Simulation summary

Q: What does PBEsol ΔSCF on r2SCAN+rVV10 geometries give for a C atom (in C2HF3O2; bonded to 3 F and C) of reacted CF3COOH (inserted into a surface Si-Si bond) on Si(100)-(2×1):H with H–Si–Si–H dimers (coverage 0.85 per nm²) (remark: other products may be lower; less sure, as electrons probably drifted into a level that the hole pulls down)?
A: The C 1s core ionization energy (relative to the vacuum level of the surface with no adsorbate, calibrated using one experimental peak) is 296.59 eV.

Task: estimate the HSE06 ΔSCF on r2SCAN+rVV10 geometries result for a surface Hf atom (bonded to 6 O, and to O of the adsorbate; 1.8 Å below the adsorbate-free surface's top heavy atom) beside intact adsorbed acetic acid on hydroxylated monoclinic HfO2(-111), with 2.3 terminal OH and 2.3 bridging OH per nm² (coverage 0.76 per nm²) (remark: its lab check passed, but had no case like this; at best metastable, as a reacted form is lower; less sure for a transition metal in a compound).
Answer: Hf 4f7/2 CLS relative to the substrate component 0.22 eV

Task: estimate the r2SCAN+rVV10 result for Hf(MeCp)2Me(OMe) adsorbed on amorphous SiO2 with 4.1 F per nm² (coverage 0.69 per nm², intact) (remark: partly dissociated, with a bond stretched by over 18%; one small patch, and a learned potential made the glass; the surface is metastable, as it has a lower form).
Answer: adsorbate charge state from Bader charge analysis (net charge, electron gain negative) 0.04 e and adsorption-induced vacuum level shift -0.94 eV

Q: What does HSE06 ΔSCF on r2SCAN+rVV10 geometries give for a surface Zn atom (bonded to 3 F and O, and to Cl of the adsorbate; 1.4 Å below the adsorbate-free surface's top heavy atom; Zn-F 1.94 to 2.03 Å, Zn-O 2.09 Å, Zn-adsorbate Cl 2.45 Å) beside reacted HfCl4 (split into Cl3Hf (on F, O and Zn) and Cl (on Zn)) on fluorinated wurtzite ZnO(10-10), with 11.9 F per nm² (coverage 0.75 per nm²) (remark: its lab check passed, but had no case like this; the surface is metastable, as it has a lower form; other products may be lower)?
A: The Zn 2p3/2 CLS relative to the substrate component is 0.44 eV.